Calculated properties

hybrid DFT (HSE06) run on tetragonal Ca5Tl4Sn in P4/mmm, tetragonal finished: computed bandgap = 0.00 eV
DFT (r2SCAN) run on monoclinic TlInSe in C2/m, monoclinic finished: volume per atom = 30.5 Å³ per atom
DFT (LDA) run on monoclinic MoIrCo in P2_1/m, monoclinic finished: electronic density of states near the Fermi level (within about 0.2 eV) = 0.898 states/eV per atom
DFT (r2SCAN) run on monoclinic ScHf2NbC4 in P2/m, monoclinic finished: computed bandgap = 0.00 eV
PET-OMat-S (machine-learned potential) run on tetragonal TiCoIrAg in P4_222, tetragonal finished: volume per atom = 14.8 Å³ per atom
DFT (r2SCAN) run on monoclinic Na2AuCoO4 in Pm, monoclinic, at 2 GPa finished: largest atomic spin magnetic moment = 1.591 μB
DFT-PBEsol run on MgAg2F8 in I422 finished: median energy of optical excitations = 4.246 eV
DFT-PBEsol run on PrRhNiSnSb in P4/nmm finished: volume per atom = 19.6 Å³ per atom
HSE06+D3(BJ) run on orthorhombic C2N2Se2 in P2_12_12_1, orthorhombic finished: computed bandgap = 3.30 eV
SOGGA run on trigonal In7GaN5As3 in P3m1, trigonal finished: E_form = 0.07 eV/atom
rev-vdW-DF2 run on monoclinic bismuth selenoiodide (BiSeI) in P2_1/m, monoclinic, -0.5% biaxial strain in the (100) plane finished: conduction-band effective mass = 0.21 m_0
MS-PBEl run on tetragonal Nb2TaAu2 in I4/mmm, tetragonal finished: E_form = -0.23 eV/atom
DFT-PBEsol run on SrCu3Ge4O12 in Im-3, +2% biaxial strain in the (001) plane finished: volume per atom = 10.0 Å³ per atom
HSE06+D3(BJ) run on triclinic C14H8AuBi6O2 in P-1, triclinic, at 3 GPa finished: volume per atom = 12.8 Å³ per atom
mBEEF run on orthorhombic ScTaN2O in Fmmm, orthorhombic finished: conduction-band effective mass = 0.81 m_0
evGW0@r2SCAN run on trigonal Hf2TeSe6 in P-31m, trigonal finished: computed Eg^dir = 2.315 eV
DFT (r2SCAN) run on NaMoIn2F6 in P4/mmm, P4/mmm order with 67% unlike pairs finished: volume per atom = 15.9 Å³ per atom
DFT (LDA) run on Ca2CoZn2 in Immm, on the lattice of Ca2PdZn2 finished: magnetic moment per atom = 0.00 μB per atom
DFT (r2SCAN) run on cubic PtZn7 in Fm-3m, cubic finished: unit-cell edge length a = 7.655 angstrom, calculated density = 9.666 g/cm³, average distance from each atom to its closest neighbor = 2.706 angstrom, minimum first-shell distance around Pt = 2.706 angstrom, longest Pt–X distance (X = first-shell neighbor) = 2.706 angstrom
r2SCAN+D3(BJ) run on Bi4Ti3O12 in I4/mmm (remark: doubtful: two programs disagree under rev-vdW-DF2) finished: conduction-band effective mass = 0.93 m_0
DFT (r2SCAN) run on Ba4CuAgAu2O8 in I4/mmm, at 2.5 GPa finished: unit-cell edge length a = 5.498 angstrom, c-axis lattice parameter = 18.00 angstrom, calculated density = 7.585 g/cm³, average distance from each atom to its closest neighbor = 2.145 angstrom, minimum first-shell distance around Au = 1.972 angstrom, longest Au–X distance (X = first-shell neighbor) = 1.973 angstrom
hybrid DFT (HSE06) run on monoclinic PbZrP2O8 in C2/m, monoclinic, on the lattice of BaZrP2O8 finished: computed Eg^dir = 5.635 eV
vdW-DF-C09 run on orthorhombic Zr5In in Cmmm, orthorhombic, on the lattice of Ti5In finished: computed bandgap = 0.00 eV
MS0 run on tetragonal BaCdAsF in P4/nmm, tetragonal finished: volume per atom = 23.4 Å³ per atom